Computed values

Cu₃PtZn₆ in #11
functional: r2SCAN
electronic density of states at the Fermi level N(EF): 0.25 per eV per atom

Bi₂EuPd₂ in #129
functional: r2SCAN+rVV10
electronic density of states at the Fermi level N(EF): 0.53 per eV per atom

Mn4GaSe8 in F-43m
functional: r2SCAN
electronic density of states at the Fermi level N(EF): 0.24 per eV per atom

Ba₂Cu₃Ge₄Zn in #115
functional: r2SCAN
electronic density of states at the Fermi level N(EF): 0.40 per eV per atom